Computed values

crystal	space group	case	theory	ΔEf [eV]
LiBa5Nb4O15	R-3m	neutral O vacancy (site 1 of 3), 25-atom cell, from the pure elements	PBEsol	6.4